Calculated properties

an extra Zn atom in amorphous Al2SiO5, charge 0, mean over cells' lowest sites by DFT-r2SCAN (remark: not checked against measurements; a learned potential made the glass) → dissolution energy relative to bulk Zn 1.66 eV, solution energy relative to a free Zn atom 0.18 eV
InGaZnO<sub>4</sub> in a low-density amorphous state at 5.24 g/cm³, O atom (bonded to 1 In and 3 Zn at 1.94 to 2.14 Å), defect-free, quenched sample 6 by LAK on r2SCAN geometries (remark: such values missed their lab check; a learned potential made the glass) → C_Q(¹⁷O) 2.33 MHz
gas-phase dissociation TaCl4(OiPr)⁺ → TaCl3(OiPr)⁺ + Cl by ωB97M-V//ωB97X-D3(BJ) (remark: not checked against measurements) → 0 K dissociation energy 0.54 eV
one Nb atom on free-standing pristine monolayer h-BN by r2SCAN+rVV10 (remark: not checked against measurements; assumes that the spin changes freely) → through-plane migration barrier across the sheet from the landing site 4.97 eV
the gas-phase dissociative ionization e⁻ + SnCl(OH) → Sn(OH) + Cl⁺ + 2 e⁻ by CCSD(T)//ωB97X-D3(BJ) (remark: not checked against measurements) → thermochemical threshold at 0 K 17.03 eV
solution-phase Ge–H scission by HF (germanium model cluster GeH(GeH<sub>3</sub>)<sub>2</sub>–H, water as solvent), 2 further explicit waters, etchant at 1 mol/L, direct path with no adduct by ωB97M-V/SMD//B3LYP-D4 (remark: this method missed its lab check; the change with temperature is unreliable; ωB97M-V's barriers for Ge and SiGe are far above those from measured etch rates) → activation free energy at 80 °C (largest rise from the reactants or any earlier minimum) 163.1 kJ/mol, log10 of the pseudo-first-order Eyring rate constant per bond in s⁻¹ at 80 °C and 1 mol/L etchant -11.3
AlH<sub>3</sub>(N(CH<sub>3</sub>)<sub>3</sub>) adsorbed on the Mo(110) surface by rev-vdW-DF2 (remark: this method missed its lab check; some starts fell apart, so it may be short-lived) → chemisorption or physisorption energy (negative if bound) -3.54 eV, formation energy w.r.t. Al(s) + CH<sub>4</sub>(g) + NH<sub>3</sub>(g) + H<sub>2</sub>(g) -0.94 eV
GaAs (F-43m) with Si on 3.12% of the As sites (6.9×10²⁰ cm⁻³), periodic array of neutral dopants, at the undoped r2SCAN lattice, no spin-orbit coupling by TASK on r2SCAN geometries (remark: not checked against measurements) → number of mobile holes per impurity atom 1
β-Si<sub>3</sub>N<sub>4</sub>(0001) surface terminated with 6.0 OH nm⁻² and 6.0 NH nm⁻², reaction O-H* + Hf(MeCp)2Me(OMe) → O-Hf(MeCp)2(OMe)* + CH4 (Hf(MeCp)2Me(OMe) = methoxo(methyl)bis(methylcyclopentadienyl)hafnium), 1.50 nm² cell, gas at 10 Pa by transition-state theory on r2SCAN+rVV10 (remark: not checked against measurements; the slab has a lower form; with estimated vibrations) → −k<sub>B</sub> d ln k<sub>des</sub>/d(1/T) of the gaseous product at 250 °C 0.13 eV, log10 of the attempt frequency for desorption of the volatile product in s⁻¹ at 250 °C 12.5, decadic logarithm of the rate constant for release of the gaseous product from the surface in s⁻¹ at 250 °C 11.3
methylated amorphous SiO<sub>2</sub> as a model for SiOCH, with 2.8 Si–CH<sub>3</sub> nm⁻² and 1.4 OH nm⁻², inhibitor layer of trimethoxy(propyl)silane (bound by Si(nPr)(OMe)3 + H* → SiC5H13O2* + CH4O), 1.45 nm² cell by optB88-vdW//r2SCAN+rVV10 (remark: r2SCAN+rVV10 missed its lab check on layers' densities and losses; another form might fill its gaps; one patch of a glass that a learned potential made; the slab may have a lower form; this layer may not form) → saturation coverage θ<sub>sat</sub> (filled until no sites remain or further molecules gain over 0.6 eV less than the first) 0.7 molecules per nm²
gaseous TiCpBr, name: bromo(cyclopentadienyl)titanium by ωB97M-V//ωB97X-D3(BJ) → lowest-energy spin multiplicity 3
a-Ta<sub>2</sub>O<sub>5</sub> slab with 4.7 surface OH per nm², bis(ethylcyclopentadienyl)ruthenium adsorbed on a full inhibitor layer of aniline (bound by aniline + OH* → C6H6N* + H2O; 3.9 per nm²), less one molecule per cell,, 1.27 nm² cell by r2SCAN+rVV10 (remark: crowded by its periodic images; one patch of a glass that a learned potential made; the slab has a lower form) → closest C···H contact, C of the molecule to H of an inhibitor 2.48 angstrom, z-position of the precursor Ru relative to the top heavy atom of the undisturbed layer 1.4 angstrom, net molecular charge in the adsorbed state (Bader partitioning) 0.01 e
gas-phase dissociation RuCpH(CO)2⁺ → RuH(CO)2⁺ + Cp by ωB97M-V//ωB97X-D3(BJ) (remark: not checked against measurements) → 0 K dissociation energy 4.13 eV
a-HfO<sub>2</sub> slab with 6.7 surface OH per nm², Mo(CO)6 adsorbed, 1.19 nm² cell by transition-state theory on rev-vdW-DF2//r2SCAN+rVV10 (remark: not checked against measurements; one patch of a glass that a learned potential made) → E<sub>a</sub>(molecular desorption, 250 °C) in the Arrhenius rate law 0.45 eV, lg(k<sub>des</sub>/s⁻¹), molecular desorption, T = 150 °C 11.5, lg(k<sub>des</sub>/s⁻¹), molecular desorption, T = 250 °C 12.5
gaseous Ni(CH2CHCH2)Cp, 10 Pa in 100 Pa of N2 by unimolecular rate theory on PBE0-D3(BJ) (remark: the same calculation in ωB97M-V missed its lab check on main-group rates; the fastest channel needs a change of spin, so may be far slower) → log10 of the upper limit to the total single-step unimolecular decomposition rate in s⁻¹ at 100 °C -16.1, log10 of the upper limit to the total single-step unimolecular decomposition rate in s⁻¹ at 200 °C -8.6, log10 of the upper limit to the total single-step unimolecular decomposition rate in s⁻¹ at 300 °C -3.6, log10 of the upper limit to the total single-step unimolecular decomposition rate in s⁻¹ at 400 °C -0.2, lower bound on decomposition temperature T<sub>dec</sub>, defined by a total one-step unimolecular rate of 0.01 s⁻¹ 345 °C
amorphous mixed oxide of indium, gallium and zinc in the atomic proportions 1:1:4, Zn atom (bonded to 4 O; 3.92 Å from the defect) at an O vacancy (charge 0; the missing O was bonded to 1 In and 3 Zn; nearest metals Zn at 1.5 Å, Zn at 1.7 Å, Zn at 1.8 Å, In at 2.3 Å and Zn at 3.3 Å) by DFT-r2SCAN (remark: not checked against measurements; a learned potential made the glass; with the core hole its sign may differ) → initial-state Zn 1s core-level shift (CLS) from the mean Zn binding energy in the defect-free film 0.15 eV, initial-state Zn 1s core-level shift (CLS) from the same atom's binding energy in the pristine structure 0.12 eV
parallel bilayer of PtS2 on HfS2 midway between AbC AbC and AbC BcA stacking, sites lettered from the bottom, anions in capitals, strained to a common lattice by HSE06-D3(BJ) on r2SCAN+rVV10 geometries (remark: not checked against measurements; sensitive to the layer spacing, which this method didn't relax) → ΔE<sub>stack</sub> vs. AbC AbC 45.54 meV per unit cell
CuAl<sub>2</sub> (space group I4/mcm), neutral aluminum monovacancy by PBEsol on r2SCAN geometries (remark: not checked against measurements) → formation energy with μ_Al = E<sub>bulk</sub>(Al) 1.50 eV
2H-WS<sub>2</sub> (space group P6<sub>3</sub>/mmc), tin incorporated on the tungsten sublattice, in the growth that favours it most, with chemical potentials relative to the elements of -0.52 eV for Sn and -1.7 eV for W by r2SCAN+rVV10 with HSE06 band edges (remark: not checked against measurements) → E<sub>form</sub> at the VBM (q = -1) 4.53 eV, E<sub>form</sub> at the VBM (q = -2) 5.59 eV, E<sub>form</sub> (E<sub>F</sub> at midgap) 3.74 eV
amorphous In2O3, O atom (neighbours In at 2.08 Å (which has 5 O), In at 2.12 Å (6 O), In at 2.14 Å (6 O)), defect-free, quenched sample 2 by DFT-r2SCAN (remark: not checked against measurements; a learned potential made the glass) → initial-state O 1s core-level shift (CLS) from the mean O binding energy in the defect-free film 0.03 eV
NiSi<sub>2</sub> (space group Fm-3m), C atoms randomly occupying interstitial sites, 2.9 per 100 lattice sites by DFT-PBEsol (remark: many defects may have changed form on relaxing) → Fermi-level DOS per atom 0.28 states/(eV atom)
4H-SiC, silicon monovacancy neighboring a carbon monovacancy, 4H polytype, charge 0, spin 1, on the hexagonal site of Si and the quasi-cubic site of C, about Cs symmetry, nucleus: Si with 4 C at 1.83 to 1.91 Å, 1.83 Å from the atom with the most spin, mean of 2 alike, the 2nd highest in isotropic coupling's size of 3 such by PBEsol on HSE06 geometries (remark: the ground state is unsure; the isotropic part lacks core polarization) → isotropic ²⁹Si hyperfine parameter A<sub>iso</sub> 9.23 MHz, ²⁹Si anisotropic hyperfine parameter b (with A∥ = a + 2b) 0.03 MHz
aqueous AlF<sub>2</sub>(H<sub>2</sub>O)-OAl(OH)<sub>2</sub>(H<sub>2</sub>O) + H<sub>3</sub>PO<sub>4</sub> reaction (Al–O cleavage, Al<sub>2</sub>O<sub>3</sub> cluster model), 3 further explicit waters, etchant at 1 mol/L, a path on which the metal first binds the new group by LC-ωPBE-D3(BJ)/SMD//B3LYP-D4 (remark: this method missed its lab check; includes the metal's uptake of water; the metal may hold too few waters; forms with a further bridge, which can be much lower, were left out) → ΔG of the reactant complex vs. separated reactants (25 °C) -12.1 kJ/mol, Gibbs free energy of the first transition state (Al-O bond formation) relative to the separated reactants at 25 °C -0.1 kJ/mol, ΔG(separated reactants → intermediate) at 25 °C, with the bond still intact and a new ligand other than water on the metal -44.4 kJ/mol, relative free energy of TS2 at 25 °C (Al-O cleavage, separated reactants taken as zero) -9.2 kJ/mol, Gibbs free energy of the product complex relative to the separated reactants at 25 °C -32.9 kJ/mol
gaseous ZrF4(NMe3), name: tetrafluoro(trimethylamine)zirconium by binary-encounter-Bethe (BEB) theory on Hartree-Fock orbitals with an ωB97M-V threshold (remark: not checked against measurements; Hartree-Fock's electronic state may differ from DFT's) → Maxwell-averaged electron ionisation rate coefficient ⟨σv⟩ at T<sub>e</sub> = 2 eV 9.3e-17 m³/s, Maxwell-averaged electron ionisation rate coefficient ⟨σv⟩ at T<sub>e</sub> = 3 eV 1.1e-15 m³/s, Maxwell-averaged electron ionisation rate coefficient ⟨σv⟩ at T<sub>e</sub> = 5 eV 1e-14 m³/s, Maxwell-averaged electron ionisation rate coefficient ⟨σv⟩ at T<sub>e</sub> = 10 eV 7.6e-14 m³/s